Task: estimate the r²SCAN+rVV10 result for scandium-doped HfO2, monoclinic P21/c polymorph, 6.25% cation-site substitution, 1.56% of O sites vacant as compensation (epitaxial constraint: polar phase (111), biaxial strain -2%, orientation of lowest energy for this phase, 1 SQS, Hf30Sc2O63) (remark: the monoclinic phase is strongly distorted).
Answer: volumetric mass density 9.830 g/cc and ω_eff of the polar phonons 310 cm⁻¹

Q: What does r²SCAN+rVV10 give for Ga-Nb co-doped m-Hf0.5Zr0.5O2 (P21/c), 12.5 cat% Ga and 12.5 cat% Nb (zero stress, one Hf12Zr12Ga4Nb4O64 special quasirandom structure (SQS))?
A: The volumetric mass density is 7.511 g/cc and the ω_eff of the polar phonons is 334 cm⁻¹.

Q: What does r²SCAN+rVV10 give for monoclinic (P21/c) HfO2 with Al on 3.12% of the cation sites and Nb on 3.12% of the cation sites (stress-free, one quasi-random Hf30AlNbO64 cell)?
A: The volumetric mass density is 9.912 g/cc and the ω_eff of the polar phonons is 344 cm⁻¹.

Task: estimate the PBEsol result for the amorphous phase of TiSi (rapidly cooled from the liquid state) (remark: a learned potential made the glass).
Answer: density d 4.23 g/cc and volume change from the Pnma crystal with as many atoms (uncertain by 0.5 points or more) 2.7 %